1. In2GeSTe2 (space group P3m1, trigonal): r2SCAN a 4.157 Å, unit-cell edge length c 10.97 Å, ρ_calc 5.961 g/cm3, average nearest-neighbour interatomic distance 2.878 Å
2. GaAl4AsSb4 (space group Cm, monoclinic): r2SCAN a 14.23 Å, b 4.297 Å, unit-cell edge length c 10.51 Å, ρ_calc 4.390 g/cm3, average nearest-neighbour interatomic distance 2.588 Å, β angle of the conventional unit cell 119.5 °